First-principles data

Formula & Method & Remark & Energy change of the surface reaction, each species adsorbed on its own [eV] \\
\hline
MoH* + * → Mo* + H* on Mo(321), with * a surface site & RPBE//rev-vdW-DF2 & this method puts whole depositions too far uphill & -0.10 \\
surface reaction CH3C(O)CHCHCHC* + O* ⟶ CH3C(O)CHCCHC* + OH* on the Ru(0001) slab & RPBE//rev-vdW-DF2 & not checked against measurements & 0.40 \\